Relaxed structures from a DFT study of Ta on Si's site at the 90° Shockley partial in Si (Fd-3m)

They can include metastable forms and reference structures, such as a clean host or a free molecule. Learned potentials proposed many of the starting structures, and made any amorphous part.

The defect in the dipole's cell (Si575Ta, charge +1), relaxed in r2SCAN:
576
Lattice="18.8602 -18.9094 0.0129 21.0645 18.9094 -0.0214 0 0 15.3992" pbc="T T T"
Si 21.824 -15.348 0.014
Si 21.736 -12.991 0.013
Si 17.283 -12.209 0.01
Si 23.921 -12.162 0.016
Si 10.546 -9.874 0.009
Si 17.259 -9.843 0.011
Si 23.899 -9.821 0.017
Si 19.487 -9.057 0.014
Si 19.52 -6.697 0.018
Si 26.13 -6.703 0.021
Si 8.261 -5.882 0.006
Si 15.071 -5.9 0.009
Si 21.749 -5.905 0.021
Si 28.339 -5.941 0.046
Si 15.17 -3.533 0.011
Si 21.853 -3.549 0.026
Si 3.677 -2.755 0.011
Si 17.445 -2.76 0.017
Si 24.087 -2.755 0.031
Si 17.74 -0.411 0.025
Si 24.323 -0.402 0.027
Si 1.072 0.397 0.01
Si 19.978 0.399 0.016
Si 20.258 2.748 0.018
Si 26.989 2.75 0.019
Si 7.337 2.792 0.002
Si 13.744 2.892 0.023
Si 29.328 3.39 0.012
Si 22.505 3.549 0.023
Si 15.956 3.598 0.016
Si 29.358 5.801 0.007
Si 16.02 5.932 0.015
Si 22.617 5.907 0.012
Si 31.6 6.63 -0.014
Si 18.228 6.708 0.009
Si 24.86 6.684 0.016
Si 11.647 9.062 -0.002
Si 18.252 9.055 0.004
Si 24.894 9.05 0.004
Si 13.859 9.803 0.028
Si 20.458 9.85 -0.002
Si 27.13 9.829 0.01
Si 20.424 12.206 -0.011
Si 27.105 12.206 -0.004
Si 22.632 12.998 -0.011
Si 22.533 15.356 -0.02
Si 28.4 -3.598 0.083
Si 30.604 -2.874 0.144
Si 3.34 -0.397 0.07
Si 7.626 0.428 0.07
Si 26.558 0.427 0.098
Si 13.846 12.13 0.063
Si 13.351 0.61 0.271
Si 31.057 -0.602 0.529
Si 11.135 0.615 1.259
Si 33.268 -0.597 1.591
Si 11.722 -3.425 1.808
Si 10.577 2.866 1.764
Si 16.309 -16.15 1.916
Si 18.513 -15.349 1.93
Si 18.416 -12.992 1.931
Si 25.022 -12.96 1.926
Si 13.892 -12.26 1.927
Si 20.625 -12.201 1.935
Si 13.892 -9.867 1.925
Si 20.596 -9.845 1.937
Si 27.188 -9.822 1.916
Si 16.133 -9.066 1.938
Si 29.406 -9.101 1.935
Si 9.433 -9.043 1.936
Si 22.804 -9.045 1.942
Si 29.408 -6.783 1.949
Si 16.168 -6.69 1.944
Si 22.834 -6.695 1.946
Si 9.437 -6.637 1.926
Si 18.416 -5.911 1.946
Si 25.048 -5.913 1.944
Si 11.69 -5.825 1.868
Si 4.833 -3.532 1.941
Si 33.737 -2.876 1.898
Si 14.061 -2.703 1.916
Si 23.252 0.409 1.949
Si 37.669 0.397 1.857
Si 16.97 2.748 1.945
Si 4.071 2.761 1.929
Si 23.602 2.754 1.948
Si 32.723 3.378 1.905
Si 19.194 3.545 1.947
Si 6.223 3.607 1.905
Si 12.711 3.728 1.927
Si 32.715 5.794 1.906
Si 19.3 5.9 1.936
Si 25.98 5.894 1.944
Si 12.735 6.036 1.936
Si 28.252 6.622 1.949
Si 14.954 6.726 1.94
Si 21.522 6.699 1.937
Si 8.341 6.765 1.868
Si 28.27 9.025 1.93
Si 14.963 9.051 1.948
Si 21.558 9.059 1.927
Si 17.157 9.845 1.927
Si 23.782 9.849 1.927
Si 17.123 12.189 1.917
Si 23.758 12.214 1.918
Si 19.312 12.991 1.912
Si 25.981 13.011 1.92
Si 19.207 15.342 1.893
Si 21.392 16.146 1.899
Si 21.053 18.502 1.893
Si 31.603 -6.028 2.013
Si 25.138 -3.562 1.956
Si 18.521 -3.548 1.953
Si 20.771 -2.753 1.952
Si 27.348 -2.789 1.995
Si 7.057 -2.704 1.952
Si 14.533 -0.374 2.019
Si 21.007 -0.399 1.959
Si 27.583 -0.432 1.987
Si 4.472 0.414 1.992
Si 16.754 0.395 1.976
Si 30.375 2.633 2.009
Si 25.888 3.527 1.963
Si 31.584 -3.707 2.067
Si 6.786 -0.338 2.104
Si 29.799 0.322 2.266
Si 11.235 -0.342 3.467
Si 34.244 0.336 3.601
Si 36.555 -0.416 3.742
Si 9.466 3.682 3.698
Si 15.062 -13.012 3.846
Si 26.089 -9.073 3.848
Si 12.779 -9.032 3.842
Si 12.796 -6.632 3.824
Si 34.815 -3.605 3.845
Si 10.661 -2.649 3.755
Si 1.081 0.403 3.819
Si 33.984 2.701 3.799
Si 13.684 2.782 3.835
Si 36.206 3.53 3.816
Si 9.449 6.007 3.769
Si 31.609 6.635 3.842
Si 18.243 9.035 3.847
Si 27.153 9.861 3.848
Si 20.418 12.196 3.837
Si 27.149 12.254 3.84
Si 16.023 12.96 3.846
Si 22.623 12.989 3.839
Si 22.517 15.346 3.826
Si 18.107 16.149 3.815
Si 19.638 -16.146 3.855
Si 21.826 -15.344 3.864
Si 21.73 -12.993 3.861
Si 17.286 -12.215 3.855
Si 23.923 -12.196 3.86
Si 10.549 -9.87 3.856
Si 17.263 -9.85 3.858
Si 23.889 -9.854 3.863
Si 19.489 -9.062 3.862
Si 19.523 -6.703 3.866
Si 26.095 -6.746 3.865
Si 28.309 -6.044 3.867
Si 15.059 -5.871 3.868
Si 21.747 -5.906 3.87
Si 8.325 -5.802 3.859
Si 28.336 -3.738 3.89
Si 21.851 -3.551 3.874
Si 15.133 -3.495 3.878
Si 8.31 -3.387 3.851
Si 3.653 -2.764 3.854
Si 24.075 -2.757 3.876
Si 17.429 -2.746 3.883
Si 3.319 -0.405 3.856
Si 17.717 -0.396 3.948
Si 24.291 -0.403 3.874
Si 13.432 0.424 3.91
Si 19.982 0.4 3.918
Si 26.505 0.383 3.868
Si 26.986 2.71 3.9
Si 20.267 2.75 3.875
Si 7.291 2.893 3.857
Si 15.905 3.542 3.865
Si 22.515 3.55 3.874
Si 29.357 5.824 3.905
Si 15.999 5.891 3.861
Si 22.627 5.913 3.862
Si 18.21 6.685 3.858
Si 24.871 6.699 3.864
Si 11.642 6.77 3.858
Si 11.642 9.089 3.866
Si 24.91 9.072 3.852
Si 13.863 9.803 3.875
Si 20.449 9.84 3.85
Si 13.853 12.124 3.898
Si 30.474 -2.887 3.998
Si 29.324 3.425 3.958
Si 7.699 0.603 4.121
Si 29.925 -0.633 4.471
Si 9.903 0.606 5.125
Si 27.745 -0.619 5.567
Si 33.443 -0.425 5.647
Si 10.442 2.85 5.631
Si 11.712 -3.434 5.741
Si 37.685 0.396 5.671
Si 8.355 6.746 5.72
Si 19.218 15.346 5.743
Si 21.092 18.511 5.723
Si 16.297 -16.154 5.766
Si 18.505 -15.356 5.781
Si 18.412 -12.997 5.784
Si 25.02 -12.945 5.799
Si 13.944 -12.204 5.773
Si 20.621 -12.208 5.788
Si 20.589 -9.852 5.79
Si 13.919 -9.828 5.766
Si 27.196 -9.83 5.768
Si 22.797 -9.06 5.787
Si 29.401 -9.067 5.802
Si 9.433 -9.044 5.783
Si 16.155 -9.047 5.782
Si 16.187 -6.68 5.783
Si 22.822 -6.713 5.795
Si 29.405 -6.744 5.81
Si 9.436 -6.643 5.782
Si 31.614 -6.016 5.827
Si 18.433 -5.905 5.792
Si 25.033 -5.942 5.79
Si 11.684 -5.831 5.763
Si 25.1 -3.606 5.801
Si 4.816 -3.548 5.772
Si 18.543 -3.547 5.797
Si 27.307 -2.893 5.797
Si 33.713 -2.791 5.753
Si 7.026 -2.707 5.767
Si 14.021 -2.696 5.825
Si 20.796 -2.749 5.805
Si 21.078 -0.4 5.828
Si 4.305 0.407 5.811
Si 23.323 0.408 5.825
Si 16.954 2.744 5.797
Si 4.072 2.772 5.777
Si 23.606 2.759 5.804
Si 19.186 3.54 5.794
Si 25.878 3.534 5.804
Si 32.865 3.513 5.76
Si 6.231 3.629 5.8
Si 12.655 3.582 5.761
Si 12.702 5.928 5.77
Si 19.296 5.899 5.785
Si 25.977 5.902 5.794
Si 32.788 5.886 5.761
Si 14.92 6.676 5.783
Si 21.521 6.694 5.785
Si 28.233 6.67 5.801
Si 14.95 9.01 5.786
Si 21.557 9.054 5.775
Si 28.261 9.055 5.781
Si 17.149 9.813 5.77
Si 23.78 9.843 5.776
Si 17.131 12.156 5.753
Si 23.751 12.207 5.765
Si 19.312 12.989 5.758
Si 25.973 12.997 5.763
Si 21.404 16.15 5.752
Si 31.596 -3.694 5.862
Si 6.518 -0.373 5.878
Si 16.588 0.404 5.868
Si 30.642 2.687 5.857
Si 14.265 -0.335 5.959
Si 31.265 0.38 6.068
Si 9.809 -0.373 7.311
Si 34.825 -3.638 7.647
Si 10.409 -2.68 7.597
Si 36.724 -0.41 7.635
Si 26.842 0.361 7.581
Si 34.517 0.375 7.555
Si 9.461 3.675 7.591
Si 9.44 5.998 7.647
Si 19.635 -16.148 7.709
Si 21.824 -15.348 7.715
Si 15.075 -12.992 7.704
Si 21.736 -12.99 7.713
Si 17.296 -12.199 7.712
Si 23.921 -12.161 7.716
Si 10.554 -9.857 7.709
Si 17.267 -9.834 7.713
Si 23.901 -9.819 7.715
Si 12.791 -9.048 7.693
Si 19.495 -9.049 7.716
Si 26.109 -9.039 7.694
Si 12.819 -6.663 7.674
Si 19.53 -6.689 7.722
Si 26.134 -6.699 7.712
Si 8.261 -5.881 7.706
Si 15.076 -5.894 7.709
Si 21.761 -5.897 7.723
Si 28.345 -5.935 7.735
Si 28.406 -3.59 7.747
Si 8.184 -3.508 7.695
Si 15.173 -3.529 7.712
Si 21.874 -3.538 7.735
Si 3.678 -2.754 7.712
Si 17.449 -2.756 7.719
Si 24.118 -2.743 7.73
Si 17.749 -0.408 7.733
Si 24.499 -0.404 7.694
Si 1.068 0.397 7.715
Si 19.993 0.399 7.728
Si 20.263 2.749 7.722
Si 27.051 2.722 7.693
Si 34.022 2.712 7.687
Si 7.335 2.792 7.701
Si 13.741 2.892 7.723
Si 29.359 3.45 7.724
Si 22.511 3.548 7.725
Si 15.952 3.6 7.716
Si 36.23 3.553 7.686
Si 29.372 5.844 7.71
Si 16.018 5.933 7.713
Si 22.619 5.907 7.714
Si 11.643 6.741 7.691
Si 18.226 6.71 7.708
Si 24.862 6.684 7.717
Si 31.619 6.654 7.686
Si 11.645 9.066 7.699
Si 18.251 9.056 7.701
Si 24.895 9.052 7.705
Si 13.864 9.788 7.708
Si 27.13 9.834 7.708
Si 20.457 9.853 7.698
Si 13.86 12.11 7.713
Si 20.424 12.208 7.688
Si 27.104 12.209 7.695
Si 16.037 12.934 7.67
Si 22.631 13.001 7.69
Si 22.533 15.359 7.682
Si 18.115 16.136 7.667
Si 30.619 -2.879 7.821
Si 3.338 -0.396 7.772
Si 7.622 0.428 7.768
Si 13.345 0.61 7.971
Si 31.152 -0.622 8.207
Si 11.13 0.615 8.959
Si 33.33 -0.612 9.302
Si 11.721 -3.424 9.507
Si 10.575 2.866 9.463
Si 16.317 -16.147 9.629
Si 18.52 -15.344 9.636
Si 18.422 -12.987 9.635
Si 25.023 -12.956 9.627
Si 13.907 -12.244 9.629
Si 20.631 -12.195 9.637
Si 13.899 -9.855 9.626
Si 20.604 -9.838 9.639
Si 27.19 -9.817 9.615
Si 16.139 -9.058 9.639
Si 29.404 -9.092 9.642
Si 9.434 -9.038 9.637
Si 22.815 -9.035 9.643
Si 29.42 -6.766 9.638
Si 16.174 -6.683 9.645
Si 22.849 -6.683 9.649
Si 9.437 -6.634 9.627
Si 18.422 -5.905 9.647
Si 25.074 -5.901 9.644
Si 11.69 -5.823 9.569
Si 4.832 -3.532 9.642
Si 33.769 -2.901 9.587
Si 14.059 -2.702 9.614
Si 21.074 -0.398 9.646
Si 23.36 0.397 9.613
Si 37.689 0.401 9.598
Si 23.628 2.749 9.638
Si 4.072 2.763 9.63
Si 16.967 2.752 9.645
Si 32.764 3.416 9.61
Si 19.192 3.548 9.644
Si 25.917 3.499 9.635
Si 6.223 3.61 9.606
Si 12.709 3.727 9.627
Si 32.733 5.822 9.609
Si 19.298 5.903 9.635
Si 25.993 5.877 9.631
Si 12.735 6.035 9.636
Si 28.254 6.638 9.65
Si 14.953 6.728 9.638
Si 21.521 6.701 9.635
Si 8.342 6.768 9.569
Si 28.269 9.036 9.631
Si 14.962 9.053 9.641
Si 21.557 9.061 9.626
Si 17.158 9.843 9.625
Si 23.781 9.851 9.626
Si 17.125 12.185 9.614
Si 23.756 12.216 9.618
Si 19.313 12.99 9.613
Si 25.98 13.011 9.621
Si 19.211 15.34 9.599
Si 21.395 16.147 9.606
Si 21.067 18.505 9.615
Si 31.64 -6.097 9.673
Si 31.634 -3.799 9.69
Si 18.528 -3.542 9.654
Si 25.158 -3.548 9.67
Si 27.392 -2.772 9.685
Si 7.056 -2.704 9.653
Si 20.782 -2.747 9.65
Si 14.529 -0.374 9.717
Si 27.666 -0.412 9.664
Si 4.471 0.416 9.693
Si 16.747 0.399 9.673
Si 30.432 2.699 9.704
Si 6.785 -0.338 9.804
Si 30.083 0.365 9.974
Si 11.233 -0.343 11.166
Si 34.196 0.311 11.353
Si 9.466 3.682 11.399
Si 12.778 -9.032 11.544
Si 12.795 -6.632 11.524
Si 10.66 -2.649 11.455
Si 36.529 -0.422 11.463
Si 1.093 0.408 11.534
Si 33.972 2.684 11.514
Si 13.684 2.781 11.533
Si 36.197 3.523 11.522
Si 9.45 6.007 11.47
Si 31.607 6.636 11.544
Si 18.241 9.037 11.549
Si 24.912 9.066 11.546
Si 20.416 12.196 11.54
Si 27.148 12.254 11.542
Si 16.029 12.949 11.547
Si 22.621 12.988 11.54
Si 22.516 15.344 11.531
Si 18.103 16.146 11.519
Si 19.646 -16.141 11.56
Si 21.833 -15.335 11.566
Si 15.057 -13.019 11.551
Si 21.74 -12.981 11.562
Si 17.283 -12.217 11.558
Si 23.935 -12.178 11.561
Si 10.549 -9.869 11.558
Si 17.262 -9.852 11.559
Si 23.91 -9.827 11.564
Si 19.49 -9.062 11.563
Si 26.118 -9.04 11.55
Si 19.526 -6.702 11.566
Si 26.138 -6.694 11.57
Si 28.376 -5.991 11.583
Si 15.057 -5.871 11.567
Si 21.753 -5.904 11.57
Si 8.324 -5.802 11.56
Si 28.415 -3.64 11.626
Si 34.815 -3.619 11.553
Si 15.13 -3.494 11.576
Si 21.851 -3.549 11.574
Si 8.31 -3.387 11.551
Si 30.74 -2.894 11.639
Si 3.653 -2.764 11.557
Si 24.08 -2.755 11.58
Si 17.425 -2.744 11.577
Si 3.326 -0.404 11.563
Si 17.724 -0.396 11.632
Si 24.342 -0.411 11.579
Si 13.429 0.424 11.608
Si 19.994 0.399 11.588
Si 26.579 0.39 11.596
Si 27.007 2.727 11.596
Si 20.271 2.75 11.566
Si 7.292 2.894 11.557
Si 15.902 3.548 11.565
Si 22.521 3.547 11.558
Si 29.356 5.829 11.599
Si 15.996 5.898 11.563
Si 22.629 5.91 11.554
Si 18.209 6.687 11.558
Si 24.875 6.69 11.551
Si 11.643 6.768 11.558
Si 11.644 9.089 11.566
Si 13.867 9.795 11.577
Si 20.447 9.84 11.551
Si 27.153 9.861 11.55
Si 13.861 12.113 11.6
Si 29.337 3.435 11.66
Ta 29.089 -1.046 11.801
Si 7.7 0.603 11.821
Si 9.904 0.607 12.825
Si 33.206 -0.465 13.328
Si 10.443 2.85 13.331
Si 11.711 -3.435 13.441
Si 37.672 0.391 13.376
Si 8.356 6.747 13.419
Si 19.21 15.345 13.448
Si 21.084 18.51 13.426
Si 16.291 -16.158 13.47
Si 18.501 -15.357 13.482
Si 18.411 -12.997 13.485
Si 25.022 -12.942 13.499
Si 13.916 -12.233 13.474
Si 20.622 -12.204 13.488
Si 13.905 -9.849 13.466
Si 20.594 -9.847 13.489
Si 27.198 -9.829 13.471
Si 16.143 -9.059 13.481
Si 29.401 -9.069 13.498
Si 9.431 -9.047 13.484
Si 22.805 -9.05 13.488
Si 16.178 -6.689 13.481
Si 22.833 -6.701 13.494
Si 29.417 -6.744 13.533
Si 9.435 -6.645 13.482
Si 31.629 -6.048 13.545
Si 18.425 -5.912 13.488
Si 25.052 -5.923 13.496
Si 11.683 -5.832 13.463
Si 18.532 -3.552 13.491
Si 25.117 -3.582 13.496
Si 4.817 -3.549 13.473
Si 20.782 -2.751 13.498
Si 33.707 -2.793 13.453
Si 7.027 -2.707 13.467
Si 14.02 -2.697 13.524
Si 21.059 -0.401 13.504
Si 4.314 0.409 13.513
Si 23.294 0.415 13.498
Si 30.576 2.546 13.532
Si 16.955 2.745 13.492
Si 4.076 2.774 13.478
Si 23.596 2.763 13.495
Si 32.798 3.447 13.462
Si 19.188 3.539 13.487
Si 25.867 3.539 13.497
Si 6.233 3.631 13.5
Si 12.657 3.581 13.46
Si 32.754 5.837 13.461
Si 12.704 5.926 13.468
Si 19.297 5.898 13.482
Si 25.973 5.904 13.487
Si 14.919 6.684 13.489
Si 21.523 6.691 13.48
Si 28.232 6.662 13.502
Si 14.946 9.021 13.5
Si 28.26 9.049 13.482
Si 21.557 9.051 13.473
Si 17.148 9.814 13.474
Si 23.782 9.838 13.472
Si 17.125 12.156 13.464
Si 23.752 12.202 13.463
Si 19.308 12.988 13.462
Si 25.973 12.995 13.465
Si 21.398 16.149 13.453
Si 31.607 -3.741 13.605
Si 27.33 -2.821 13.555
Si 27.575 -0.463 13.632
Si 6.523 -0.373 13.58
Si 30.847 0.127 13.582
Si 16.59 0.404 13.556
Si 14.266 -0.336 13.654
Si 9.812 -0.373 15.011
Si 34.405 0.344 15.193
Si 10.41 -2.681 15.297
Si 36.647 -0.415 15.305
Si 9.463 3.675 15.29
Si 9.441 5.998 15.346
Si 19.635 -16.149 15.406
Si 15.059 -13.008 15.402
Si 12.782 -9.059 15.392
Si 26.106 -9.042 15.396
Si 12.815 -6.672 15.373
Si 34.803 -3.632 15.364
Si 8.186 -3.508 15.395
Si 33.987 2.686 15.377
Si 36.201 3.536 15.381
Si 11.645 6.739 15.387
Si 16.026 12.941 15.379
Si 18.096 16.138 15.365
